LaCu2Ga2 [P4/nmm]
functional: DFT (r2SCAN)
average Bader volume per La atom: 21.9 Å^3
average Bader volume per Cu atom: 16.7 Å^3
average Bader volume per Ga atom: 18.2 Å^3

AsCl5 [Pmmn]
functional: r2SCAN+rVV10
average Bader volume per As atom: 10.7 Å^3
average Bader volume per Cl atom: 30.6 Å^3

tetragonal Al1 Ca2 Ge2 [#127]
functional: DFT (r2SCAN)
average Bader volume per Ca atom: 14.3 Å^3
average Bader volume per Al atom: 21.4 Å^3
average Bader volume per Ge atom: 30.8 Å^3

FeN2Se2 [C2/m]
functional: r2SCAN+rVV10
average Bader volume per Fe atom: 10.0 Å^3
average Bader volume per N atom: 17.5 Å^3
average Bader volume per Se atom: 27.0 Å^3

SrCu4P2 [R-3m]
functional: DFT (r2SCAN)
average Bader volume per Sr atom: 18.2 Å^3
average Bader volume per Cu atom: 12.4 Å^3
average Bader volume per P atom: 20.8 Å^3

BaPdAl3 [Cmcm]
functional: DFT (r2SCAN)
average Bader volume per Ba atom: 25.5 Å^3
average Bader volume per Pd atom: 31.2 Å^3
average Bader volume per Al atom: 18.3 Å^3

monoclinic Bi2 Ni1 O6 Sc1 [#7]
functional: r2SCAN+U
average Bader volume per Bi atom: 16.2 Å^3
average Bader volume per Ni atom: 8.8 Å^3
average Bader volume per Sc atom: 8.2 Å^3
average Bader volume per O atom: 12.5 Å^3

AlNSeBr3 [P21/c]
functional: r2SCAN+rVV10
average Bader volume per Al atom: 4.9 Å^3
average Bader volume per N atom: 15.1 Å^3
average Bader volume per Se atom: 23.3 Å^3
average Bader volume per Br atom: 40.4 Å^3

monoclinic I3 In1 Na1 Rb1 [#11]
functional: r2SCAN+rVV10
average Bader volume per Rb atom: 30.0 Å^3
average Bader volume per Na atom: 10.8 Å^3
average Bader volume per In atom: 31.8 Å^3
average Bader volume per I atom: 57.2 Å^3

tetragonal Ga1 Ge1 Y1 [#109]
functional: DFT (r2SCAN)
average Bader volume per Y atom: 16.9 Å^3
average Bader volume per Ga atom: 20.5 Å^3
average Bader volume per Ge atom: 24.4 Å^3

monoclinic Fe1 Li3 Mn1 O6 [#5]
functional: r2SCAN+U
average Bader volume per Li atom: 2.9 Å^3
average Bader volume per Mn atom: 6.5 Å^3
average Bader volume per Fe atom: 6.2 Å^3
average Bader volume per O atom: 12.9 Å^3

tetragonal Ag1 La1 Y1 [#107]
functional: DFT (r2SCAN)
average Bader volume per La atom: 32.1 Å^3
average Bader volume per Y atom: 23.1 Å^3
average Bader volume per Ag atom: 32.6 Å^3